Computed values

LDA predicts that neutral interstitial lithium (Li_i) in monoclinic Pb4S5Se2Sn3 (space group Cm) (42-atom host supercell, chemical potentials taken from the elemental phases) (remark: doubtful: it includes the strain energy of another functional's geometry) has a defect formation energy of -0.7 eV.

HSE06 predicts that neutral antisite gallium on the indium sublattice (GaIn) (site 3 of 4) in tetragonal GaIn9Sn2 (space group P4/mmm) (24-atom host supercell, chemical potentials taken from the elemental phases) (remark: doubtful: it includes the strain energy of another functional's geometry) has a defect formation energy of 0.1 eV.